## KCuCl2F (I4/mcm)
r2SCAN+U results
F 2p electron count per atom (filled states): 5.7
fluorine 2p band centre (filled states only, valence band top at zero): -3.24 eV

## cesium thallium beryllium fluoride CsTlBeF4 (P2_1/m)
r²SCAN results
Cs 5p electron count per atom (filled states): 5.9
cesium 5p band centre (filled states only, valence band top at zero): -5.94 eV
Tl 6s electron count per atom (filled states): 1.8
thallium 6s band centre (filled states only, valence band top at zero): -1.96 eV
Tl 6p electron count per atom (filled states): 0.5
thallium 6p band centre (filled states only, valence band top at zero): -3.12 eV

## tantalum molybdenum sulfide TaMoS4 (Cmm2)
r2SCAN+rVV10 results
Ta 5d electron count per atom (filled states): 3.8
Mo 4d electron count per atom (filled states): 5.1
molybdenum 4d band centre (filled states only, valence band top at zero): -2.89 eV
S 3p electron count per atom (filled states): 4.3
sulfur 3p band centre (filled states only, valence band top at zero): -3.15 eV

## Ti2Mn2Ir2GaSi (P-4m2)
r²SCAN results
Ti 3d electron count per atom (filled states): 2.9
mean energy of the filled titanium 3d states measured from the Fermi level: -2.92 eV
Mn 3d electron count per atom (filled states): 6.0
mean energy of the filled manganese 3d states measured from the Fermi level: -1.75 eV
Ir 5d electron count per atom (filled states): 8.0
mean energy of the filled iridium 5d states measured from the Fermi level: -4.09 eV